Computed values

| crystal | symmetry | case | functional | remark | calculated smallest direct gap [eV] | measured |
|---|---|---|---|---|---|---|
| LaFI₂ | P6₃/mmc | isolated sheet, layer count 2 | HSE06+D3 | - | 3.796 | - |
| CaAuBiSe₃ | P2₁/m | (010)-oriented surface, 6.0 Å slab | GW (G0W0 from PBEsol) | - | 3.222 | - |
| Pb₅STe₄ | R3̄m | - | vdW-DF3-opt1 | - | 0.661 | - |
| beta-Ca₃N₂ | - | (101̄0)-oriented surface, 5.3 Å slab | HSE06 | - | 0.548 | bulk Ca3N2 (α, anti-bixbyite, Ia-3): band gap 1.55 eV |
| GaAlBAs₃ | Cm | (010)-oriented surface, 9.4 Å slab | HSE06 | - | 1.605 | - |
| InGa₂P₂Sb | Imm2 | (010)-oriented surface, 8.2 Å slab | r²SCAN+rVV10 | - | 0.560 | - |
| Nb₂Sn₃S₁₀ | C2/m | - | vdW-DF-cx | doubtful: the gap is so narrow that the bands may be crossed or inverted | 0.255 | - |
| MgLu₂TiO₆ | R3̄ | (112̄0)-oriented surface, 10.9 Å slab | HSE06 | - | 5.008 | - |
| Sc₂O₂ClBr | Pmm2 | isolated sheet, 1-layer | evGW0@r²SCAN | - | 7.825 | - |
| AlSb | P42/mnm | (100) surface, 11.2 Å film | SOGGA | - | 0.280 | bulk AlSb (zincblende, F-43m): smallest direct gap 2.3 eV (295 K, critical point E0, electroreflectance) |
| RbBS3 | P21/c | (001) surface, 8.4 Å film | HISS | - | 4.008 | - |
| Ag₂PdF₄ | P2₁/c | (010)-oriented surface, 4.4 Å slab | r2SCAN | - | 1.813 | - |
| Mg₂Cd₃S₃Se₂ | Imm2 | (100)-oriented surface, 4.2 Å slab | HSE06 | - | 3.115 | - |
| Ga₂Al₂NP₃ | Cm | (010)-oriented surface, 9.1 Å slab | HISS | - | 2.148 | - |
| BaWN₃ | C2/m | (010)-oriented surface, 3.9 Å slab | r²SCAN+D3(BJ)+SOC | - | 1.051 | - |
| In₅PAs₄ | Imm2 | (100)-oriented surface, 6.4 Å slab | HSE06 | - | 1.298 | - |